Calculated properties

Task: estimate the DFT-r2SCAN result for a (10-12) slab of N2TaW [P-6m2, No. 187].
Answer: specific surface energy 2.17 J m⁻²

Task: estimate the DFT-r2SCAN result for a (110) slab of Ge2HgP4Zn [I-42m, No. 121].
Answer: specific surface energy 0.70 J m⁻²